First-principles data

Crystal	Space group	Case	Theory	Remark	D(E) averaged from about 0.4 eV below to about 0.4 eV above EF [states/eV per atom]
Co2PtNi3Si6	Pm, #6	Pd_{Ni} center (site 1 of 3), 16.7% Pd	r2SCAN meta-GGA	-	0.259
NaBaIn2GaP4	P-42m, #111	-	rSCAN	doubtful	0.061
CaAg3	Pm-3m	-	PW91	doubtful	0.446
GeSi3C3Sn	P3m1	-	DFT (PBEsol)	-	0.151
RuCoPd2Si8	P2/m, #10	Si_{Pd}[0] center (site 1 of 2), 24-atom cell	DFT-LDA	-	0.323
PdSbTe	P213	-	revTPSS	-	0.444
lanthanum hexaboride (LaB6)	Pm-3m, #221	Ca_{La} center, 1 in 8	DFT (PBEsol)	-	0.129
Hf2TiNbN4	Pmmm, #47	Nb_{Ti}[0] center, 32-atom cell	DFT (PBEsol)	-	0.397